DFT results

A surface Ru atom (bonded to 9 Ru, and to C of the adsorbate; 0.1 Å above the adsorbate-free surface's top heavy atom; one of 2 alike) beside reacted RuCpEt(CO)2 (split into C8H10ORu (on Ru) and CO (on Ru)) on bare Ru(0001) (coverage 0.99 per nm²) was studied in r2SCAN ΔSCF on r2SCAN+rVV10 geometries (remark: its lab check passed, but had no case like this; other products may be lower), where its Ru 3d5/2 XPS peak position on a Fermi-referenced binding-energy scale calibrated with one measured line equals 279.58 eV, its Ru 3d5/2 relative binding energy (substrate line set to zero) equals -0.41 eV, its Ru 3d5/2 XPS shift due to initial-state effects, measured from the substrate's own peak equals -0.37 eV and its final-state relaxation term in BE(Ru 3d5/2) − BE(substrate Ru 3d5/2) equals -0.04 eV.